Al₄InN₃As₂ (space group I4̄m2) by PBEsol → lowest zone-centre optic mode frequency (negative when imaginary) 31.18 cm^-1
OsNaKO₄ (space group I4̄) by HSE06 → lowest zone-centre optic mode frequency (negative when imaginary) 94.69 cm^-1
ZnCo₄Nb₃ (space group R3̄m), in the Cr₃Co₄Zn lattice by PBEsol → lowest zone-centre optic mode frequency (negative when imaginary) 66.74 cm^-1
InScYb₂O (space group P4/mmm) by HSE06 → lowest zone-centre optic mode frequency (negative when imaginary) 80.98 cm^-1
CSi₂Ge₂ (space group Cm) by PET-MAD-S 1.6 (machine-learned potential) → lowest zone-centre optic mode frequency (negative when imaginary) 105.5 cm^-1
InAuTi (space group F4̄3m) by PBEsol → lowest zone-centre optic mode frequency (negative when imaginary) 168.4 cm^-1, refractive index difference n_e − n_o 0.000
ZrPtGa (space group P63/mmc), +1.5% uniaxial strain along [11-20], other dimensions held by PBEsol → lowest zone-centre optic mode frequency (negative when imaginary) 58.00 cm^-1
ilmenite-type ZnTiO3 (space group R-3), +0.75% uniaxial strain along [0001] by r2SCAN+D3(BJ)-ATM → lowest zone-centre optic mode frequency (negative when imaginary) 138.6 cm^-1, mean electronic dielectric constant ε_∞ 5.307, long-wavelength refractive index n_∞ averaged over polarisation directions 2.304, refractive index difference n_e − n_o -0.218